Simulation summary

Crystal  Case  Method  Remark  Highest occupied level of the slab (before the step, relative to vacuum) [eV]  Lowest unoccupied level of the slab (before the step, relative to vacuum) [eV]
bare α-quartz SiO$_2$(0001) closed by siloxane bridges  etch step (*O)4Si + HCl(g) → (*O)3SiCl + *OH (HCl breaking the Si-O back bond), 1.44 nm² cell  r²SCAN+rVV10  one edge is a state of the slab's back  -8.78  -2.26